compound; symmetry; case; theory; remark; result
ZnGaAlSe₃Te; No. 1; tellurium-site antimony (Sb_Te), 1 in every 5 substituted; DFT (r2SCAN); -; "total spin moment per cell 1 μB; largest on-site spin moment 0.337 μB"
(110)-oriented BeCN₂ surface; No. 122; 13.6 Å thick film; HSEsol; -; E_vac − E_CBM 1.76 eV
Ga₂Al₄N₅P; No. 156; -; HSE12; -; near-Fermi-level density of states (DOS, window half-width ≈ 0.4 eV) 0.025 states/eV per atom
Ca₄MgAg₅; No. 123; calcium-site strontium (Sr_Ca) (8-fold site), 1 in every 16 substituted; r²SCAN+SOC; doubtful: it includes the strain energy of another functional's geometry; substitutional energy 0.20 eV
Mg₂SiO₄; No. 122; neutral oxygen vacancy (V_O), 56-atom host supercell, chemical potentials taken from the elemental phases; DFT (r2SCAN); -; ΔEf 6.43 eV
TaNbN; No. 8; -; DFT (r2SCAN); -; average volume per atom 13.4 A^3/atom
cubic Hf3N4; I-43d; Bi substituting for Hf, 1 in 12; SevenNet-l3i5 (machine-learned potential); -; substitutional energy 7.04 eV
Sn₂PtS₄Se₂; -; neutral selenium vacancy (V_Se) (next to 1 Pt and 2 Sn) in a sheet, 27-atom supercell; DFT-LDA; doubtful; IP 5.90 eV
(11-20)-oriented PdAu₂ surface; No. 166; 7.1 Å thick film; DFT (PBEsol); -; surface energy per unit area 1.48 J/m²
K2NaInAs2; C2/c; Ge substituting for As, 1 in 8; evGW@r²SCAN; -; "calculated largest energy gap near the Fermi level 0.627 eV; calculated energy of the lowest unoccupied state relative to the highest occupied state 0.627 eV"
(110)-oriented Pb₄SSe₂Te surface; No. 123; 12.3 Å thick film; DFT (r2SCAN); -; surface energy per unit area 0.10 J/m²
Y₂FeIr₄P₃; No. 21; iridium-site gold (Au_Ir) (site 2 of 3), 1 in every 12 substituted; vdW-DF-cx; -; "near-Fermi-level density of states (DOS, window half-width ≈ 0.4 eV) 0.439 states/eV per atom; DOS spin polarization near EF 3.77 %; total spin moment per cell 7.498 μB; largest on-site spin moment 2.360 μB"
(100)-oriented Mn₃Ga₂Al₂ surface; No. 12; 12.1 Å thick film; HISS; -; work function φ 4.57 eV
CuInTe₂; No. 122; copper-site gallium (Ga_Cu), 1 in every 8 substituted; DFT (r2SCAN); doubtful; "total spin moment per cell 0.251 μB; largest on-site spin moment 0.047 μB"
MoSn₂O₆; No. 136; -; DFT (PBEsol); doubtful; E_form -1.73 eV atom⁻¹
LaLuCu₂O₅; No. 8; -; MACE-MPA-0 (machine-learned potential); doubtful: the cell and its end members may not have kept one structure; enthalpy of mixing ΔH_mix from the C2/m end members La₂Cu₂O₅ and Lu₂Cu₂O₅ 15.57 meV/atom